Calculated properties

We ran r2SCAN on Bi$_{2}$CoLa$_{6}$ [P2$_{1}$/c, monoclinic] and found that its max. atomic moment is 0.13 Bohr magnetons and its magnetization is 0.04 T.
We ran r2SCAN+U on MoCrF$_{6}$ [P321, trigonal] and found that its max. atomic moment is 2.39 Bohr magnetons, its magnetization is 0.00 T and its ferromagnetic stabilization energy relative to the lowest competing magnetic order is -16 meV per magnetic atom.
When GaAuTi [P6$_{3}$/mmc, hexagonal] is calculated with r2SCAN, the max. atomic moment is 0.82 Bohr magnetons, the magnetization is 0.00 T, the abs(P(E$_{F}$)) is 0.0 % and the ferromagnetic stabilization energy relative to the lowest competing magnetic order is -11 meV per magnetic atom.
In the lab, Co (P63/mmc) shows an ordered moment of 1.72 μB (for Co, 0 K, neutron diffraction). In the lab, Co (hcp, P63/mmc) shows a saturation magnetisation of 1.787 T. When epsilon-Co [P4$_{1}$32, cubic] is calculated with r2SCAN, the max. atomic moment is 1.97 Bohr magnetons, the magnetization is 1.94 T, the abs(P(E$_{F}$)) is 68 % and the ferromagnetic stabilization energy relative to the lowest competing magnetic order is 269 meV per magnetic atom.